Task: estimate the r²SCAN+rVV10 result for monoclinic CsGe3P3 in C2/m.
Answer: formation energy from the elements -0.2 eV/atom